rhombohedral BaTiO3, interstitial Au (Au_i) by DD-RSH-CAM (remark: this charge state isn't settled) => distance from the Au atom to its nearest neighbour, O (charge +4) 1.97 Å, distance from the Au atom to its nearest neighbour, O (charge +3) 1.96 Å, distance from the Au atom to its nearest neighbour, O (charge +1) 1.94 Å
rhombohedral YOF (R-3m), Au on Y's site by DD-RSH-CAM (remark: this charge state isn't settled) => distance from the Au atom to its nearest neighbour, O (charge +1) 1.91 Å, displacement of the Au atom from the lattice site (charge +1) 1.04 Å, distance from the Au atom to its nearest neighbour, O (charge 0) 1.90 Å, displacement of the Au atom from the lattice site (charge 0) 1.05 Å, distance from the Au atom to its nearest neighbour, O (charge -1) 2.04 Å, displacement of the Au atom from the lattice site (charge -1) 0.84 Å